We ran LAK on r²SCAN geometries on InP (F-43m) with Hf on 3.12% of the In sites (6.1×10²⁰ cm⁻³) (periodic array of neutral dopants, at the undoped r2SCAN+rVV10 lattice, no spin-orbit coupling) (remark: not checked against measurements; dopant states pin the Fermi level, so the carrier count is an estimate) and found that its mean energy of the minority-spin Hf d level in the conduction band (above the valence band edge) is 2.54 eV, its bottom of the minority-spin Hf d level in the conduction band (above the valence band edge) is 2.36 eV, its top of the minority-spin Hf d level in the conduction band (above the valence band edge) is 2.87 eV, its filling of the minority-spin Hf d level in the conduction band is 0.0 % and its share on Hf of the minority-spin Hf d level in the conduction band is 39 %.